DFT results

orthorhombic Sn2Pd8Pt (space group Immm) was studied in DFT-HSE06, where its density of states within about 0.4 eV of the Fermi level equals 0.370 states/eV per atom.
A neutral In-on-Au antisite (In(Au)) in cubic SnInAu (space group F-43m) (24 atoms per supercell) was studied in optB88-vdW (remark: doubtful), where its density of states within about 0.4 eV of the Fermi level equals 0.382 states/eV per atom.
Within DFT-PBEsol, a neutral Pt-on-Si antisite (Pt(Si)) (site 1 of 3) in tetragonal AuPt3La2Si4 (space group P-4m2) (30 atoms per supercell) is found to have a density of states within about 0.4 eV of the Fermi level of 0.506 states/eV per atom.
orthorhombic NiIr8 (space group Immm) was studied in DFT-PBEsol, where its density of states within about 0.4 eV of the Fermi level equals 1.088 states/eV per atom.
A Sn dopant on an Al site (Sn(Al)) in cubic Al2Ni6Y3 (space group Im-3m) (1 out of 8) was studied in AM05, where its density of states within about 0.4 eV of the Fermi level equals 0.688 states/eV per atom.
Within DFT-HSE06, a neutral As vacancy (V(As)) (next to 4 Sc and 2 Ti) in tetragonal TiSc4As5 (space group I4/m) (40 atoms per supercell) is found to have a density of states within about 0.4 eV of the Fermi level of 0.277 states/eV per atom.
An Ag dopant on an Y site (Ag(Y)) in AlB2-type YB2 (space group P6/mmm) (1 out of 8) was studied in rMS-RPBEl, where its density of states within about 0.4 eV of the Fermi level equals 0.263 states/eV per atom.
Within DFT-HSE06, a neutral Sc vacancy (V(Sc)) in rhombohedral Ga3Pt3Sc (space group R-3) (28 atoms per supercell) is found to have a density of states within about 0.4 eV of the Fermi level of 0.223 states/eV per atom.
Within BLYP, a neutral Nb-on-Mo antisite (Nb(Mo)) in rhombohedral Mo3NbHf2 (space group R-3m) (24 atoms per supercell) is found to have a density of states within about 0.4 eV of the Fermi level of 0.809 states/eV per atom.
Within DFT-PBEsol, a neutral Ca vacancy in Ca3ZrTa3N8 (space group R-3m) (30-atom cell) is found to have a density of states within about 0.4 eV of the Fermi level of 0.050 states/eV per atom.
Within rVV10, neutral N at an interstitial site (N(i)) in monoclinic WTa3S7Se (space group Cm) (36 atoms per supercell) is found to have a density of states within about 0.4 eV of the Fermi level of 0.446 states/eV per atom.
A Li dopant on a Ni site (Li(Ni)) (next to 4 Fe, 6 Ni and 2 Pd) in tetragonal Ni3PdPt2Fe2 (space group P4mm) (1 out of 12) was studied in DFT-r2SCAN, where its density of states within about 0.4 eV of the Fermi level equals 0.630 states/eV per atom, its spin polarisation near the Fermi level equals -50.89 %, its net spin moment of the cell equals 38.65 μB and its largest spin moment on one atom equals 3.446 μB.
Within DFT-HSE06, HfCrCo (space group Amm2) is found to have a density of states within about 0.4 eV of the Fermi level of 0.601 states/eV per atom.
Within r²SCAN+SOC, Y2CuSe (space group P21/m) is found to have a density of states within about 0.4 eV of the Fermi level of 0.606 states/eV per atom.
A C dopant on an O site (C(O)) in cubic Cu7SrO12 (space group Im-3) (1 out of 24) was studied in DFT-r2SCAN, where its density of states within about 0.4 eV of the Fermi level equals 0.451 states/eV per atom.
A Ge dopant on an Al site (Ge(Al)) in tetragonal Al4Ga3Sr (space group P4/mmm) (1 out of 16) was studied in WC, where its density of states within about 0.4 eV of the Fermi level equals 0.294 states/eV per atom.
A P dopant on a N site (P(N)) (site 3 of 6) in monoclinic WNb6CN6 (space group Cm) (1 out of 12) was studied in BEEF-vdW, where its density of states within about 0.4 eV of the Fermi level equals 0.167 states/eV per atom.
Within GAM, Zr substituting for V in Sc2VNi9 (space group P4/mmm) (1 in 4) is found to have a density of states within about 0.4 eV of the Fermi level of 0.784 states/eV per atom.
A neutral La vacancy (next to 3 Pd and 4 Zn) in La2PdZn (space group P21/m) (32-atom cell) was studied in DFT-PBEsol, where its density of states within about 0.4 eV of the Fermi level equals 0.978 states/eV per atom.
tetragonal ZnCo3 (space group P4/mmm) was studied in BEEF-vdW, where its density of states within about 0.4 eV of the Fermi level equals 1.012 states/eV per atom, its spin polarisation near the Fermi level equals -64.26 % and its largest spin moment on one atom equals 1.666 μB.
rhombohedral Ti5C4N (space group R-3m) was studied in DFT-r2SCAN, where its density of states within about 0.4 eV of the Fermi level equals 0.208 states/eV per atom.
tetragonal IrBaGe (space group P4/nmm) was studied in r²SCAN+SOC, where its density of states within about 0.4 eV of the Fermi level equals 0.548 states/eV per atom.
Within vdW-DF2, a neutral Li vacancy (V(Li)) in tetragonal Zr3Li (space group I4/mmm) (32 atoms per supercell) is found to have a density of states within about 0.4 eV of the Fermi level of 1.126 states/eV per atom.
Within DFT-r2SCAN, a neutral Ag vacancy (V(Ag)) (site 2 of 5) in tetragonal In3CuAg12 (space group P4/mmm) (32 atoms per supercell) is found to have a density of states within about 0.4 eV of the Fermi level of 0.306 states/eV per atom.
trigonal NbTa4VC6 (space group P-3m1) was studied in rev-vdW-DF2, where its density of states within about 0.4 eV of the Fermi level equals 0.369 states/eV per atom.
Within DFT-PBEsol, a neutral V-on-Ru antisite in V7Ru (space group Im-3m) (32-atom cell) is found to have a density of states within about 0.4 eV of the Fermi level of 1.341 states/eV per atom.
A Bi dopant on a Sn site (Bi(Sn)) (site 2 of 2) in monoclinic Sn2CuSb3 (space group Cc) (1 out of 12) was studied in GAM, where its density of states within about 0.4 eV of the Fermi level equals 0.194 states/eV per atom.
orthorhombic RhZr (space group Cmcm) was studied in r²SCAN+rVV10, where its density of states within about 0.4 eV of the Fermi level equals 0.496 states/eV per atom.
A neutral Sn vacancy (V(Sn)) (site 2 of 2) in monoclinic Sn3GaCuO8 (space group Cm) (26 atoms per supercell) was studied in DFT-HSE06, where its density of states within about 0.4 eV of the Fermi level equals 0.013 states/eV per atom.
tetragonal Sn4Co (space group I41/acd) was studied in DFT-PBEsol, where its density of states within about 0.4 eV of the Fermi level equals 0.439 states/eV per atom.
Within DFT-HSE06, a neutral Hf-on-Ni antisite (Hf(Ni)) in cubic SnNiRhHf (space group F-43m) (32 atoms per supercell) is found to have a density of states within about 0.4 eV of the Fermi level of 0.425 states/eV per atom.
rhombohedral CuCo4Ti3 (space group R-3m) was studied in DFT (LDA), where its density of states within about 0.4 eV of the Fermi level equals 0.796 states/eV per atom.